According to r2SCAN+rVV10, melt-quenched amorphous Ti0.53Ta0.3Nb0.11Si0.06O2.205 (remark: a learned potential made the glass) has an ion-clamped dielectric constant of 4.91 and a static relative permittivity of 23.2.

According to r2SCAN+rVV10, melt-quenched amorphous In0.76Si0.24O1.62 (remark: a learned potential made the glass; this method failed its lab check; its conductivities tend to be low) has a kAF (T = 100 K) of 0.393 W/mK, a kAF (T = 150 K) of 0.503 W/mK, a kAF (T = 200 K) of 0.577 W/mK, a kAF (T = 250 K) of 0.627 W/mK, a kAF (T = 400 K) of 0.706 W/mK and a kAF (T = 500 K) of 0.730 W/mK.